Computed values

O at the Σ13 (431)[-111] symmetric tilt grain boundary in bcc Mo, one impurity atom per 1.01 nm² by RPBE (remark: the same calculation in r2SCAN missed its lab check) → segregation energy from an interstitial site in bulk Mo (negative if bound) (most stable site) -2.06 eV